First-principles data

compound, symmetry, system, theory, remark, result
Ga6NiCa, P4/mmm, "substitutional Al on the Ga site (9-fold site), 1 in 24", HISS, -, density of states within about 0.4 eV of the Fermi energy 0.215 states/eV per atom
4Hb-TaSe2, P63/mmc, -, r2SCAN, -, density of states within about 0.4 eV of the Fermi energy 0.526 states/eV per atom
Hf2GeSb, R3m, -, PBEsol, -, density of states within about 0.4 eV of the Fermi energy 0.513 states/eV per atom
Ga3PtRu2, P4/mmm, "neutral antisite Ga on the Ru sublattice, 24-atom cell", PBEsol, -, density of states within about 0.4 eV of the Fermi energy 0.333 states/eV per atom
Pd2Ti, I4/mmm, "substitutional Cd on the Ti site, 11.1% Cd", r²SCAN+SOC, -, density of states within about 0.4 eV of the Fermi energy 0.591 states/eV per atom
MgAg2In, Fm-3m, "Au substituting for Ag, 1 in 16", r2SCAN, doubtful, density of states within about 0.4 eV of the Fermi energy 0.226 states/eV per atom
AuSb2F12, P-1, -, SCAN+rVV10, -, density of states within about 0.4 eV of the Fermi energy 0.181 states/eV per atom
Cd4NaAs3, R-3m, "substitutional Ga on the Cd site (4-fold site), 1 in 16", PBEsol, -, density of states within about 0.4 eV of the Fermi energy 0.112 states/eV per atom
SnTi2TaSe8, P3m1, -, HSE06+D3(BJ), -, density of states within about 0.4 eV of the Fermi energy 0.222 states/eV per atom
CsCl-type AlRu, -, "substitutional Gd on the Ru site, 25% Gd", HISS, -, density of states within about 0.4 eV of the Fermi energy 0.327 states/eV per atom; spin polarization near E_F 6.82 %; net spin magnetic moment per cell 7.347 μ_B; maximum spin magnetic moment on a single atom 7.117 μ_B
Al8Cu3Ru, Pm-3m, -, optB88-vdW, -, density of states within about 0.4 eV of the Fermi energy 0.423 states/eV per atom
η-carbide-type Cu2Ti4O, -, "substitutional Zn on the Cu site, 1 in 8", r2SCAN, -, density of states within about 0.4 eV of the Fermi energy 0.649 states/eV per atom; spin polarization near E_F -18.50 %; net spin magnetic moment per cell 7.192 μ_B; maximum spin magnetic moment on a single atom 0.481 μ_B
ZrSc3, C2/m, "substitutional Lu on the Sc site (site 1 of 3), 1 in 24", r2SCAN, -, density of states within about 0.4 eV of the Fermi energy 1.494 states/eV per atom
Au3LaAs2, P-1, "substitutional Zr on the La site, 1 in 4", r2SCAN, -, density of states within about 0.4 eV of the Fermi energy 0.251 states/eV per atom
Ti4NbNi3Ge4, Pm, "neutral Ni-on-Ti antisite (next to 5 Ge), 24-atom cell", r²SCAN+rVV10, -, density of states within about 0.4 eV of the Fermi energy 0.696 states/eV per atom
KCr4O8, I4/m, "neutral N interstitial, 26-atom cell", r²SCAN+rVV10, -, density of states within about 0.4 eV of the Fermi energy 0.290 states/eV per atom; spin polarization near E_F 98.24 %; net spin magnetic moment per cell 17 μ_B; maximum spin magnetic moment on a single atom 2.080 μ_B